Calculated properties

[SG4] orthorhombic Ag₁₂InAu₃ (Fmm2) (remark: doubtful: it includes the strain energy of another functional's geometry): formation energy referenced to the Pmmn phases of Ag₃In and Ag₃Au = -2.621 meV atom⁻¹